Within r2SCAN meta-GGA, Ca3In (Fm-3m) (-2% isotropic strain within the (001) plane) is found to have a mass density of 3.035 g/cm³, an average nearest-neighbor distance of 3.471 Å, a minimum distance from Ca to its nearest neighbors of 3.471 Å, a distance from Ca to its farthest first-shell neighbor of 3.471 Å and a strain perpendicular to the (001) plane of 2.695 %.
Within DFT (PBE), La5Sb3 (P63/mcm) is found to have a mass density of 6.646 g/cm³, an average nearest-neighbor distance of 3.263 Å, a unit-cell edge length a of 9.568 Å, a unit-cell parameter c of 6.680 Å and an average of the 11 shortest interatomic distances from the Sb site of 3.520 Å. In experiments on it, a = 9.42, c = 6.62 Å (D8_8).
bismuth tantalate (Pbcn) was studied in DFT (PBE), where its mass density equals 8.596 g/cm³, its average nearest-neighbor distance equals 2.019 Å, its unit-cell edge length a equals 5.258 Å, its length of lattice vector b equals 12.78 Å, its unit-cell parameter c equals 5.219 Å and its average of the 4 shortest interatomic distances from the Ta site equals 1.956 Å. Measurements on BiTaO4 (phase not stated) find a density of 9.149 g/cm³ (from XRD lattice parameters).
Within r2SCAN meta-GGA, Pb3Zr2SnO9 (Pm) is found to have a mass density of 8.189 g/cm³, an average nearest-neighbor distance of 2.105 Å, a unit-cell edge length a of 5.963 Å, a length of lattice vector b of 4.129 Å, a unit-cell parameter c of 9.279 Å and a ∠(a, c) of the conventional cell of 108.7 °.
KLaSn2O6 (P4/mmm) was studied in DFT (PBEsol), where its mass density equals 6.339 g/cm³, its average nearest-neighbor distance equals 2.185 Å, its unit-cell edge length a equals 4.048 Å, its unit-cell parameter c equals 8.176 Å and its average of the 6 shortest interatomic distances from the Sn site equals 2.046 Å.
cadmium selenide (P63/mmc) was studied in DFT (PBEsol), where its mass density equals 6.996 g/cm³, its average nearest-neighbor distance equals 2.832 Å, its unit-cell edge length a equals 3.993 Å, its unit-cell parameter c equals 6.580 Å and its minimum distance from Cd to any other atom equals 2.832 Å. In experiments on CdSe (cadmoselite, wurtzite type, P63mc), the density is 5.66 g/cm³ (X-ray density).
Within DFT (PBEsol), Tl2Ga2SbBi3 (Pm) is found to have a mass density of 9.700 g/cm³, an average nearest-neighbor distance of 2.978 Å, a unit-cell edge length a of 4.440 Å, a length of lattice vector b of 4.431 Å, a unit-cell parameter c of 11.33 Å and a ∠(a, c) of the conventional cell of 95.08 °.
Within DFT (PBEsol), Pt3CoB4 (Pm) is found to have a mass density of 13.61 g/cm³, an average nearest-neighbor distance of 1.998 Å, a unit-cell edge length a of 3.652 Å, a length of lattice vector b of 3.146 Å, a unit-cell parameter c of 7.315 Å and a ∠(a, c) of the conventional cell of 93.26 °.
3C-silicon carbide (F-43m) was studied in rVV10, where its mass density equals 3.139 g/cm³, its average nearest-neighbor distance equals 1.903 Å, its unit-cell edge length a equals 4.394 Å and its minimum distance from Si to any other atom equals 1.903 Å. Measurements on it find a density of 3.21 g/cm³ (β (3C), 293 K) and a = 4.358 Å (β).
Within DFT-LDA, Cd2STe (P3m1) is found to have a mass density of 5.624 g/cm³, an average nearest-neighbor distance of 2.573 Å, a unit-cell edge length a of 4.303 Å, a unit-cell parameter c of 7.081 Å and an average of the 4 shortest interatomic distances from the Cd site of 2.648 Å.
Within DFT (PBE), rocksalt lanthanum monosulfide (Fm-3m) is found to have a mass density of 5.591 g/cm³, an average nearest-neighbor distance of 2.939 Å, a unit-cell edge length a of 5.878 Å and an average of the 6 shortest interatomic distances from the La site of 2.939 Å. Experiment gives it a density of 5.75 g/cm³ (cubic) and a = 5.84 Å (rock-salt).
Within DFT (PBEsol), GaAl2N2As (Cm) is found to have a mass density of 4.467 g/cm³, an average nearest-neighbor distance of 2.004 Å, a unit-cell edge length a of 14.94 Å, a length of lattice vector b of 3.357 Å, a unit-cell parameter c of 6.927 Å and a ∠(a, c) of the conventional cell of 104.0 °.
Within DFT (PBE), CuLi2F3 (I4/mmm) is found to have a mass density of 3.566 g/cm³, an average nearest-neighbor distance of 2.015 Å, a unit-cell edge length a of 2.986 Å, a unit-cell parameter c of 14.04 Å and an average of the 6 shortest interatomic distances from the Cu site of 2.249 Å.
In2As2AlP5 (R3m) was studied in DFT (PBEsol), where its mass density equals 4.101 g/cm³, its average nearest-neighbor distance equals 2.418 Å, its unit-cell edge length a equals 4.251 Å, its unit-cell parameter c equals 43.57 Å and its average of the 4 shortest interatomic distances from the As site equals 2.427 Å.
Within DFT-LDA, Ga2AlAs3 (P3m1) is found to have a mass density of 4.903 g/cm³, an average nearest-neighbor distance of 2.427 Å, a unit-cell edge length a of 3.956 Å, a unit-cell parameter c of 19.55 Å and an average of the 4 shortest interatomic distances from the As site of 2.430 Å.
Within DFT (PBEsol), ZrTaSi2 (Pmmn) is found to have a mass density of 8.166 g/cm³, an average nearest-neighbor distance of 2.621 Å, a unit-cell edge length a of 3.698 Å, a length of lattice vector b of 7.432 Å, a unit-cell parameter c of 4.858 Å and an average of the 10 shortest interatomic distances from the Ta site of 2.796 Å.
LAO (P3m1) was studied in DFT (PBEsol), where its mass density equals 5.436 g/cm³, its average nearest-neighbor distance equals 2.046 Å, its unit-cell edge length a equals 3.531 Å, its unit-cell parameter c equals 6.052 Å and its average of the 4 shortest interatomic distances from the Al site equals 1.974 Å. In experiments on LaAlO3 (pseudocubic perovskite, R-3c), the density is 6.51 g/cm³ (single crystal, 298 K).
Cd2SeTe (P-4m2) was studied in r2SCAN meta-GGA, where its mass density equals 5.598 g/cm³, its average nearest-neighbor distance equals 2.719 Å, its unit-cell edge length a equals 4.498 Å, its unit-cell parameter c equals 6.323 Å and its minimum distance from Cd to any other atom equals 2.687 Å.
Within r2SCAN meta-GGA, scandium aluminate (C2/c) is found to have a mass density of 4.229 g/cm³, an average nearest-neighbor distance of 1.908 Å, a unit-cell edge length a of 8.802 Å, a length of lattice vector b of 5.143 Å, a unit-cell parameter c of 5.093 Å and a ∠(a, c) of the conventional cell of 125.2 °. As measured, ScAlO3 (perovskite, Pnma) has a density of 4.28 g/cm³.
titanium sesquioxide (P-31c) was studied in DFT (PBE), where its mass density equals 4.357 g/cm³, its average nearest-neighbor distance equals 2.028 Å, its unit-cell edge length a equals 5.097 Å, its unit-cell parameter c equals 9.739 Å and its minimum distance from Ti to any other atom equals 2.021 Å. When Ti2O3 (α-Al2O3 type, R-3c) is measured, the density is 4.578 g/cm³ (300 K, X-ray density).
Sc2InBN4 (P2/m) was studied in DFT (PBEsol), where its mass density equals 4.454 g/cm³, its average nearest-neighbor distance equals 1.758 Å, its unit-cell edge length a equals 5.358 Å, its length of lattice vector b equals 3.357 Å, its unit-cell parameter c equals 5.655 Å and its ∠(a, c) of the conventional cell equals 95.48 °.
Within PBE+D3(BJ), Mo3WS5Se3 (P3m1) is found to have a mass density of 6.619 g/cm³, an average nearest-neighbor distance of 2.444 Å, a unit-cell edge length a of 3.195 Å, a unit-cell parameter c of 24.67 Å and an average of the 6 shortest interatomic distances from the W site of 2.417 Å.
Mg2Pb (Fm-3m) (-0.75% biaxial strain in the (001) plane) was studied in DFT (PBE), where its mass density equals 5.186 g/cm³, its average nearest-neighbor distance equals 2.985 Å, its minimum distance from Pb to its nearest neighbors equals 2.985 Å, its distance from Pb to its farthest first-shell neighbor equals 2.985 Å and its strain perpendicular to the (001) plane equals 0.617 %. When unstrained Mg2Pb (antifluorite, Fm-3m) is measured, the density is 5.1 g/cm³.
Within DFT-LDA, HfVO4 (P-4m2) is found to have a mass density of 8.372 g/cm³, an average nearest-neighbor distance of 1.965 Å, a unit-cell edge length a of 3.416 Å, a unit-cell parameter c of 4.988 Å and an average of the 4 shortest interatomic distances from the V site of 1.931 Å.
Within DFT (PBE), NbVSe4 (Cmmm) (remark: not the ground state) is found to have a mass density of 5.640 g/cm³, an average nearest-neighbor distance of 2.510 Å, a unit-cell edge length a of 8.751 Å, a length of lattice vector b of 8.859 Å, a unit-cell parameter c of 3.492 Å and an average of the 6 shortest interatomic distances from the Nb site of 2.579 Å.
Within DFT (PBEsol), MgCuF4 (Cmmm) is found to have a mass density of 4.094 g/cm³, an average nearest-neighbor distance of 1.978 Å, a unit-cell edge length a of 6.470 Å, a length of lattice vector b of 6.548 Å, a unit-cell parameter c of 3.137 Å and an average of the 6 shortest interatomic distances from the Cu site of 2.015 Å.
Within DFT (PBE), tungsten trisulphide (P6/mmm) is found to have a mass density of 4.151 g/cm³, an average nearest-neighbor distance of 2.346 Å, a unit-cell edge length a of 9.106 Å, a unit-cell parameter c of 4.680 Å and an average of the 2 shortest interatomic distances from the S site of 2.348 Å.
Within r2SCAN meta-GGA, TaWMoN3 (Amm2) is found to have a mass density of 13.37 g/cm³, an average nearest-neighbor distance of 2.184 Å, a unit-cell edge length a of 2.878 Å, a length of lattice vector b of 2.888 Å, a unit-cell parameter c of 15.02 Å and an average of the 6 shortest interatomic distances from the N site of 2.203 Å.
Within DFT-LDA, WSO6 (P6/mmm) is found to have a mass density of 5.200 g/cm³, an average nearest-neighbor distance of 1.750 Å, a unit-cell edge length a of 7.039 Å, a unit-cell parameter c of 6.964 Å and an average of the 6 shortest interatomic distances from the S site of 1.768 Å.
Within rev-vdW-DF2, PbSnO3 (P4mm) is found to have a mass density of 8.879 g/cm³, an average nearest-neighbor distance of 2.152 Å, a unit-cell edge length a of 4.102 Å, a unit-cell parameter c of 4.155 Å and an average first-shell bond length around the Sn site of 2.018 Å. In experiments on PbSnO3 (phase not stated), the density is 8.1 g/cm³.
AgAs2 (I4/mmm) was studied in DFT (PBE), where its mass density equals 6.671 g/cm³, its average nearest-neighbor distance equals 2.827 Å, its unit-cell edge length a equals 4.013 Å, its unit-cell parameter c equals 7.966 Å and its minimum distance from Ag to any other atom equals 2.827 Å.
RbLiNb2Se6 (R32) was studied in DFT (PBE), where its mass density equals 5.003 g/cm³, its average nearest-neighbor distance equals 2.635 Å, its unit-cell edge length a equals 7.044 Å, its unit-cell parameter c equals 17.42 Å and its average of the 3 shortest interatomic distances from the Rb site equals 3.223 Å.